Simulation summary

Calculations on an O atom (bonded to 2 In and 1 Ga; 2.94 Å from the defect) at an O vacancy holding two H (charge 0; as two H on metals; the missing O was bonded to 2 In and 2 Ga; nearest metals Ga at 2.2 Å, In at 2.3 Å, In at 2.4 Å, Ga at 2.5 Å and In at 3.4 Å) in non-crystalline In–Ga–Zn oxide with [In]:[Ga]:[Zn] = 2:3:1 with LAK on r2SCAN geometries (remark: such values missed their lab check; a learned potential made the glass) yield a ¹⁷O quadrupolar coupling constant C_Q of 5.12 MHz.